formula	symmetry	system	method	remark	result
CaZnAsI	Pmm2	-	DFT-PBE	-	energy of formation -0.75 eV per atom
Sn4SSe2Te	Pm	-	rev-vdW-DF2	-	mean electron mass 0.25 electron masses
AlN	-	under biaxial strain of -4.5% in the (11-20) plane	rSCAN	-	energy relative to the unstrained cell 54.45 meV/atom; mean in-plane stress, positive in tension -18.00 GPa
TiO₂	P3₂21	uniaxial strain ε = +0.8% along [1-100]	GFN1-xTB (tight binding)	-	energy relative to the unstrained cell 0.156 meV/atom; uniaxial stress, positive in tension 0.380 GPa
MoRu₃	P3m1	uniaxial strain ε = +1% along [0001]	DFT-PBE	-	calculated band gap 0.00 eV
CrTiCN	R3m	under biaxial strain of -3% in the (0001) plane	DFT (LDA)	doubtful	largest spin moment on one atom 0.001 μB
MgZn₄O₅	C2/m	uniaxial strain ε = +1.5% along [001]	rigid-ion Morse (force field)	-	volume 9.2 Å³ per atom
Ba₂RuCrO₆	I4/mmm	-	PBE+U	-	largest spin moment on one atom 2.810 μB
NbVN2	Pmma	+1.5% biaxial strain in the (010) plane	DFT-PBE	-	density of states within about 0.2 eV of the Fermi level 0.316 states/eV per atom; energy relative to the unstrained cell 8.857 meV/atom; mean in-plane stress, positive in tension 9.694 GPa
SrCaFeTaO₆	F-43m	-	PW91	doubtful: it includes the strain energy of another functional's geometry	energy of formation -2.56 eV per atom
Nb₂W₂Mo	C2/m	under biaxial strain of -3% in the (001) plane	PET-OMAD-S (machine-learned potential)	-	volume 15.9 Å³ per atom
rock-salt NaH	-	under biaxial strain of +0.5% in the (001) plane	DFT (LDA)	-	energy relative to the unstrained cell 0.171 meV/atom; mean in-plane stress, positive in tension 0.368 GPa